{"compound": "C14 Laves phase TiFe2", "space_group": "P63/mmc", "system": "molybdenum at the iron position (site 2 of 2), 12.5% Mo", "method": "GGA-PBE", "spin polarisation near the Fermi level [%]": -9.02, "net spin moment of the cell [μB]": 8.607, "largest spin moment on one atom [μB]": 1.601}
{"compound": "sodium bismuth titanate", "space_group": "R3", "system": "neutral titanium-site vacancy (6-fold site), 30-atom cell", "method": "GGA-PBEsol", "net spin moment of the cell [μB]": 2, "largest spin moment on one atom [μB]": 0.676}
{"compound": "W2Cr2PN3", "space_group": "P3m1", "method": "GGA-PBE", "remark": "doubtful", "energy of mixing from WCrN2 and WCrP2 in the P3m1 structure [meV/atom]": 108.4}
{"compound": "Si2CGe", "space_group": "Pmn21", "system": "(100) surface, 9.9 Å film", "method": "GGA-PBEsol", "electron affinity [eV]": 4.55}